Calculated properties

We ran strained cells' stresses (r2SCAN+rVV10) on Mg3CdTe4 [P-4m2] and found that its longitudinal modulus, as AMSET was given it is 57 GPa.
We ran DFT (r2SCAN) on Ca3MgSe4 (calcium magnesium selenide) [Cmmm] (carriers: holes, per-atom: 0.02) and found that its superconducting temperature with 0.02 holes per atom in r2SCAN is 0.0 K, its superconducting temperature by anisotropic theory with 0.02 holes per atom in r2SCAN is 0.0 K, its electron-phonon coupling λ with 0.02 holes per atom in r2SCAN is 0.12 and its logarithmic mean energy of the phonons that couple with 0.02 holes per atom in r2SCAN is 13.7 meV.
When Zr3GeO8 [I-42m] is calculated with DFT (r2SCAN), the formation energy is -3.27 eV per atom.
When perovskite YGaO3 is calculated with DFT (r2SCAN), the shear modulus is 94 GPa and the Young's modulus is 245 GPa.